Computed values

According to DFT-PBE, Y2AlBN4 (space group Cm) has an Y-site bond length averaged over the 4 nearest neighbours of 2.293 angstrom.
According to PBE+D3(BJ), Bi1 Se4 V1 (space group P-6m2, #187) has a formation energy per atom of -0.2 eV atom⁻¹.
At the DFT-PBEsol level, MgAg2 (space group P63/mmc) shows a formation energy per atom of -0.1 eV atom⁻¹.
At the LDA+U level, Bi2 Fe1 O6 Ru1 (space group R3, #146) shows a net magnetic moment μ of 0.5 Bohr magnetons per atom.
At the DFT-PBEsol level, cubic RbCdF3 (space group Pm-3m) (+1.5% shear strain between [001] and [110]) shows a static dielectric constant ε<sub>0</sub> of 18.
According to DFT (LDA), high tridymite (silica) (uniaxial [11-20] strain of +2.4%) (remark: doubtful) has a m<sub>h</sub>* (harmonic average over directions) of 1.532 m0.
At the DFT-PBEsol level, F3 Li1 Ta1 (space group R-3, #148) (remark: doubtful) shows an electron effective mass m* of 0.22 m0.
At the DFT-r2SCAN level, ZrWN2 (space group P-6) shows a near-Fermi-level density of states (DOS, window half-width ≈ 0.4 eV) of 0.151 states/eV per atom.
At the DFT (LDA) level, B1 cesium fluoride shows a calculated min. direct gap of 5.391 eV.
At the DFT-PBE level, rock-salt GeSe (space group Fm-3m) shows a polycrystalline longitudinal sound velocity of 4.624 km s⁻¹, a v<sub>t</sub> (polycrystal) of 2.851 km s⁻¹ and a θ<sub>D</sub> from elastic constants of 331.2 K.
According to SevenNet-l3i5 (machine-learned potential), C1 Mo1 N1 Ta1 (space group P3m1, #156) (+1.2% shear deformation between [0001] and [1-100]) has an E(ε) − E(0) of -0.496 meV atom⁻¹ and a stress in shear of -1.200 GPa.
At the DFT-PBEsol level, rhombohedral potassium niobate (space group R3m, #160) ((0001)-plane biaxial strain: +1%) shows an E(ε) − E(0) of 2.455 meV atom⁻¹ and a direction-averaged in-plane stress σ<sub>ip</sub> (positive for tension) of 2.949 GPa.